RbKNaAs (F-43m)
functional: MACE-MPA-0 (machine-learned potential)
volume per atom: 30.0 Å³ per atom

W3MoSe8 (P-6m2), +1.2% biaxial strain in the (0001) plane
functional: GFN1-xTB (tight binding)
remark: doubtful: it relaxed to a cell whose proportions differ from the given one's by over 8%
volume per atom: 19.4 Å³ per atom

TiNiZnIn (F-43m)
functional: r2SCAN
volume per atom: 15.0 Å³ per atom

ZrCdIn2 (P4/mmm)
functional: MACE-MPA-0 (machine-learned potential)
volume per atom: 22.0 Å³ per atom

InGa3P4 (Amm2)
functional: optB88-vdW
volume per atom: 23.3 Å³ per atom

RhPdNi2Ge2 (P4mm)
functional: SOGGA
volume per atom: 12.9 Å³ per atom

K2NaAsBr2Cl4 (I4/mmm)
functional: HSE06
volume per atom: 29.7 Å³ per atom

Cu4HfZn (F-43m)
functional: HISS+SOC
volume per atom: 13.7 Å³ per atom

HfN2Sc2 (Immm)
functional: HISS
volume per atom: 13.8 Å³ per atom

BGa2N2P (Imm2)
functional: r2SCAN
volume per atom: 11.6 Å³ per atom

Sr2GeS4 (P21/m)
functional: SevenNet-l3i5 (machine-learned potential)
volume per atom: 25.9 Å³ per atom

Ge2Re3Sn (P6/mmm)
functional: PBEsol
volume per atom: 17.9 Å³ per atom